Formula; Case; Theory; Remark; Thermochemical threshold at 0 K [eV]
gas-phase ion-pair formation e⁻ + BEtCl → BEt⁺ (rearranged) + Cl⁻ + e⁻; -; B2GP-PLYP-D3(BJ)//ωB97X-D3(BJ); not checked against measurements; 9.06
electron-impact ion-pair formation from gas-phase IrF(CO)2 producing IrF(CO)⁻ and CO⁺; -; PBE0-D3(BJ)//ωB97X-D3(BJ); not checked against measurements; 13.69
gas-phase dissociative ionization e⁻ + Hmmp → mmp⁺ (rearranged) + H + 2 e⁻; parent molecule: 1-methoxy-2-methyl-2-propanol, mmp: 1-methoxy-2-methyl-2-propoxyl radical; B2GP-PLYP-D3(BJ)//ωB97X-D3(BJ); this method's mean absolute error is over its lab check's limit; 9.90
H⁻ formation from gaseous GaH2(OH) by electron-induced ion-pair dissociation, leaving GaH(OH)⁺; -; ωB97M-V//ωB97X-D3(BJ); not checked against measurements; 9.81
gas-phase ion-pair formation e⁻ + HfCp(OH)2 → Hf(OH)2⁺ + Cp⁻ + e⁻; -; PBE0-D3(BJ)//ωB97X-D3(BJ); not checked against measurements; 8.96
reaction CrOF3(g) + e⁻ → CrF3⁺(g) + O(g) + 2e⁻; -; r2SCAN-D4//ωB97X-D3(BJ); not checked against measurements; 15.48
gas-phase ion-pair production with cation rearrangement (e⁻ + CH2(SiCl3)2 → SiCl3CHSiCl3⁺ + H⁻ + e⁻); parent molecule: bis(trichlorosilyl)methane; r2SCAN-D4//ωB97X-D3(BJ); not checked against measurements; 12.19
gas-phase dissociative ionization e⁻ + Mo(CO)4(CNMe) → Mo(CO)3(CNMe) + CO⁺ + 2 e⁻; CNMe: methyl isocyanide; ωB97M-V//ωB97X-D3(BJ); not checked against measurements; 15.71